Simulation summary

compound, symmetry, method, result
NbNi4, Imma, r2SCAN meta-GGA, product of resistivity and electron mean free path along the least favourable axis 50.5 ×10⁻¹⁶ Ω m²
BIr4Sc, P6/mmm, r2SCAN meta-GGA, product of resistivity and electron mean free path along the least favourable axis 17.3 ×10⁻¹⁶ Ω m²
Ag2IrO5, C2/c, r2SCAN meta-GGA, product of resistivity and electron mean free path along the least favourable axis 107 ×10⁻¹⁶ Ω m²
Co9Mg2Sc, R-3m, r2SCAN meta-GGA, product of resistivity and electron mean free path along the least favourable axis 17.3 ×10⁻¹⁶ Ω m²; degree of transport spin polarisation 66 %